At the r2SCAN level, La5ZnSi3 [P-62m] shows a number of electrons in occupied 5d states per La atom of 2.2, a normalized first moment of the occupied La 5d projected density of states about EF of -1.84 eV, a number of electrons in occupied 4f states per La atom of 0.2, a normalized first moment of the occupied La 4f projected density of states about EF of -1.22 eV, a number of electrons in occupied 3d states per Zn atom of 9.9 and a normalized first moment of the occupied Zn 3d projected density of states about EF of -7.61 eV.
At the r2SCAN level, gallium(III) selenite [P63/m, hexagonal] shows a number of electrons in occupied 4s states per Ga atom of 0.5, a Ga 4s-band center vs. VBM (occupied states) of -6.23 eV, a number of electrons in occupied 4p states per Ga atom of 0.8, a Ga 4p-band center vs. VBM (occupied states) of -4.31 eV, a number of electrons in occupied 4p states per Se atom of 2.1 and a Se 4p-band center vs. VBM (occupied states) of -4.46 eV.
At the r2SCAN level, AlTa7N8 [Fm-3m, cubic] shows a number of electrons in occupied 3p states per Al atom of 0.6, a normalized first moment of the occupied Al 3p projected density of states about EF of -8.01 eV, a number of electrons in occupied 5d states per Ta atom of 3.4, a normalized first moment of the occupied Ta 5d projected density of states about EF of -4.68 eV, a number of electrons in occupied 2p states per N atom of 4.2 and a normalized first moment of the occupied N 2p projected density of states about EF of -6.69 eV.
According to r2SCAN, MnP-type RhSb has a number of electrons in occupied 4d states per Rh atom of 8.5, a normalized first moment of the occupied Rh 4d projected density of states about EF of -3.04 eV, a number of electrons in occupied 5s states per Sb atom of 1.6, a normalized first moment of the occupied Sb 5s projected density of states about EF of -10.43 eV, a number of electrons in occupied 5p states per Sb atom of 3.2 and a normalized first moment of the occupied Sb 5p projected density of states about EF of -4.43 eV.
According to r²SCAN+rVV10, ZrP2S6 [R3] has a number of electrons in occupied 4d states per Zr atom of 2.6, a number of electrons in occupied 3p states per P atom of 2.9, a number of electrons in occupied 3p states per S atom of 4.5 and a S 3p-band center vs. VBM (occupied states) of -2.22 eV.
At the r2SCAN level, Zr8Sn2Sb [C2/m, monoclinic] shows a number of electrons in occupied 5s states per Sb atom of 1.5, a normalized first moment of the occupied Sb 5s projected density of states about EF of -10.45 eV, a number of electrons in occupied 5p states per Sb atom of 3.6 and a normalized first moment of the occupied Sb 5p projected density of states about EF of -3.96 eV.
According to r2SCAN, YRu2B2 [Fddd, orthorhombic] has a number of electrons in occupied 4d states per Y atom of 1.8, a normalized first moment of the occupied Y 4d projected density of states about EF of -2.61 eV, a number of electrons in occupied 4d states per Ru atom of 7.2, a normalized first moment of the occupied Ru 4d projected density of states about EF of -2.71 eV, a number of electrons in occupied 2p states per B atom of 2.4 and a normalized first moment of the occupied B 2p projected density of states about EF of -3.32 eV.
According to r2SCAN, MgPd2PtB [P4/mmm, tetragonal] has a number of electrons in occupied 4d states per Pd atom of 9.3, a normalized first moment of the occupied Pd 4d projected density of states about EF of -3.57 eV, a number of electrons in occupied 5d states per Pt atom of 9.0, a normalized first moment of the occupied Pt 5d projected density of states about EF of -3.93 eV, a number of electrons in occupied 2p states per B atom of 2.6 and a normalized first moment of the occupied B 2p projected density of states about EF of -5.27 eV.
At the r²SCAN+rVV10 level, C13H10Cl2N2O [P-1, triclinic] shows a number of electrons in occupied 2p states per C atom of 2.6, a C 2p-band center vs. VBM (occupied states) of -5.06 eV, a number of electrons in occupied 1s states per H atom of 0.6, a H 1s-band center vs. VBM (occupied states) of -5.20 eV, a number of electrons in occupied 2p states per O atom of 4.6 and an O 2p-band center vs. VBM (occupied states) of -3.55 eV.
At the r²SCAN+U level, Eu2Co(SO4)2(TeO3)2 [P-1, triclinic] shows a number of electrons in occupied 5d states per Eu atom of 1.1, a normalized first moment of the occupied Eu 5d projected density of states about EF of -4.30 eV, a number of electrons in occupied 4f states per Eu atom of 6.3, a normalized first moment of the occupied Eu 4f projected density of states about EF of -1.21 eV, a number of electrons in occupied 3d states per Co atom of 7.1 and a normalized first moment of the occupied Co 3d projected density of states about EF of -2.81 eV.
According to r2SCAN, Rb4Nb2Si8O23 [P-1, triclinic] has a number of electrons in occupied 4p states per Rb atom of 6.0, a Rb 4p-band center vs. VBM (occupied states) of -8.47 eV, a number of electrons in occupied 4d states per Nb atom of 2.5, a Nb 4d-band center vs. VBM (occupied states) of -3.12 eV, a number of electrons in occupied 3p states per Si atom of 0.9 and a Si 3p-band center vs. VBM (occupied states) of -4.71 eV.
At the r²SCAN+rVV10 level, C20H30Br2Th [Fmm2, orthorhombic] shows a number of electrons in occupied 4p states per Br atom of 5.4 and a Br 4p-band center vs. VBM (occupied states) of -2.04 eV.
According to r2SCAN, Pd8BiTe2 [Cm, monoclinic] has a number of electrons in occupied 4d states per Pd atom of 9.4, a normalized first moment of the occupied Pd 4d projected density of states about EF of -2.83 eV, a number of electrons in occupied 6s states per Bi atom of 1.7, a normalized first moment of the occupied Bi 6s projected density of states about EF of -11.49 eV, a number of electrons in occupied 6p states per Bi atom of 3.1 and a normalized first moment of the occupied Bi 6p projected density of states about EF of -3.96 eV.
According to r2SCAN, Ca2Pd4Sn3As [P-4m2, tetragonal] has a number of electrons in occupied 4d states per Pd atom of 9.4, a normalized first moment of the occupied Pd 4d projected density of states about EF of -3.40 eV, a number of electrons in occupied 5s states per Sn atom of 1.5, a normalized first moment of the occupied Sn 5s projected density of states about EF of -7.64 eV, a number of electrons in occupied 5p states per Sn atom of 2.9 and a normalized first moment of the occupied Sn 5p projected density of states about EF of -2.94 eV.
According to r²SCAN+rVV10, Cs2TlAgBr4 [Cmcm] has a number of electrons in occupied 5p states per Cs atom of 6.0, a Cs 5p-band center vs. VBM (occupied states) of -6.91 eV, a number of electrons in occupied 6s states per Tl atom of 1.9, a Tl 6s-band center vs. VBM (occupied states) of -3.97 eV, a number of electrons in occupied 6p states per Tl atom of 0.9 and a number of electrons in occupied 4d states per Ag atom of 9.9.
According to r2SCAN, YCuSbO [P4/nmm] has a number of electrons in occupied 4d states per Y atom of 1.4, a normalized first moment of the occupied Y 4d projected density of states about EF of -4.62 eV, a number of electrons in occupied 3d states per Cu atom of 9.8, a normalized first moment of the occupied Cu 3d projected density of states about EF of -2.90 eV, a number of electrons in occupied 5s states per Sb atom of 1.7 and a normalized first moment of the occupied Sb 5s projected density of states about EF of -9.47 eV.